First-principles data

When a C atom (in C7H11NZr; bonded to H, 2 C and Zr; one of 5 alike) of the adsorbed product of the step O-Zr(C5H5)(NMe2)2* + H → O-Zr(C5H5)(NMe2)* + HNMe2 (earlier: ZrCp(NMe2)3 binds at O-H and loses NMe2 as HNMe2) on (101) face of alpha-cristobalite SiO2 carrying 4.9 hydroxyls per square nanometre as single silanols (adsorbed at an areal density of 0.61/nm²) is calculated with HSE06 ΔSCF on r²SCAN+rVV10 geometries (remark: not checked against measurements; the product may have lower forms), the core-level C 1s binding-energy shift (relative to C bonded to H, 2 C and Zr in gaseous ZrCp(NMe2)3) is -0.14 eV.